Calculated properties

Task: estimate the r²SCAN result for CuAl2-type iron digermanide (+3% uniaxial strain along [100], other dimensions held) (remark: doubtful: the average over energy may be far from the value at the Fermi level itself, and can even change the other way).
Answer: DOS near EF (about ±0.2 eV) 0.380 states/eV per atom

Q: What does MACE-MPA-0 (machine-learned potential) give for Ge4Te3Se [Pm-3m]?
A: The B0 is 52 GPa.

Task: estimate the PBEsol+DMFT result for ordered ZrW0.5Mo0.5S4 [Pmm2].
Answer: largest long-lived d-shell local moment in the paramagnetic state 0.298 μ_B, maximum equal-time d-shell moment 1.771 μ_B and QP mass enhancement 1.077

Task: estimate the GGA-PBEsol result for monoclinic SrBiO3 (+2.25% shear strain between [100] and [010]).
Answer: energy relative to the unstrained structure 1.491 meV atom⁻¹ and shear stress σs 1.374 GPa

Q: What does HISS+SOC give for TaP (tantalum phosphide) [I41md] (+0.8% uniaxial strain along [110])?
A: The mean atomic volume is 15.5 Å³ per atom.

Q: What does HSE give for SrAg2SnS3Se [P1] (+0.75% uniaxial strain along [010])?
A: The unit cell dimension a is 6.362 Å, the cell length b is 6.463 Å, the c-axis length is 6.396 Å, the calculated density is 4.913 g cm⁻³, the average nearest-neighbor distance ⟨dNN⟩ is 2.524 Å and the shortest Sr–neighbor distance in the first coordination shell is 3.149 Å.

Q: What does SevenNet-l3i5 (machine-learned potential) give for Cd4Zn2S3Se3 [C2/m]?
A: The lowest zone-center optical phonon frequency (negative if imaginary) is -62.64 cm^-1.

Task: estimate the r2SCAN+rVV10 result for Ta2NbSnSe8 [Pmm2].
Answer: DOS near EF (about ±0.4 eV) 0.548 states/eV per atom